First-principles data

r²SCAN ΔSCF on r²SCAN+rVV10 geometries run on silanol-terminated SiO2 (α-cristobalite, (101) face) with 4.9 single ≡Si–OH sites per nm², Sb atom (in C4H10O2Sb; bonded to 2 O, and to O of the surface) of the adsorbed product of the step O-H* + Sb(OEt)3 → O-Sb(OEt)2* + EtOH, coverage 0.61 per nm² (remark: not checked against measurements; the product may have lower forms; less sure, as electrons probably drifted into a level that the hole pulls down) finished: core-level Sb 3d5/2 binding-energy shift (relative to Sb bonded to 3 O in gaseous Sb(OEt)3) = 0.23 eV, final-state (screening) part of the Sb 3d5/2 shift (relative to Sb bonded to 3 O in gaseous Sb(OEt)3) = -0.55 eV